First-principles data

crystal	theory	remark	electron barrier [eV]	hole barrier [eV]
Fm-3m Th(100) on Fm-3m SrO(100)	r2SCAN+rVV10 with HSE06 band edges	this method failed a lab check: a barrier's change between two metals on one substrate	0.151	4.62
cubic CoSi(100) contact on hexagonal YCuO₂(112̄2)	r2SCAN+rVV10 with HSE06 band edges	this method failed a lab check: a barrier's change between two metals on one substrate	2.36	1.57